{"formula": "Mg1 Se2 Zn1", "sg": "Pmc2₁", "xc": "r²SCAN+rVV10", "maximum phonon frequency [cm⁻¹]": 336, "frequency of the uppermost LO branch as q → 0 [cm⁻¹]": 336, "DOS-weighted average phonon frequency ωav [cm⁻¹]": 173, "Debye temperature from the mean lattice vibrational frequency [K]": 332, "width of the largest phonon bandgap [cm⁻¹]": 42, "ZPVE [meV/atom]": 32.2}